* hexagonal Sc2Fe3Sn (space group P6_3/mmc): r2SCAN 450 nm reflectance 52 %, 550 nm reflectance 51 %, 633 nm reflectance 55 %, 650 nm reflectance 57 %
* Sc12Pd6Bi (space group Im-3): r2SCAN 450 nm reflectance 44 %, 550 nm reflectance 54 %, 633 nm reflectance 52 %, 650 nm reflectance 52 %
* rhombohedral Y4Pt3 (space group R-3): r2SCAN 450 nm reflectance 43 %, 550 nm reflectance 54 %, 633 nm reflectance 58 %, 650 nm reflectance 59 %
* Ti3Ni7As4 (space group C2/m): r2SCAN 450 nm reflectance 52 %, 550 nm reflectance 54 %, 633 nm reflectance 55 %, 650 nm reflectance 55 %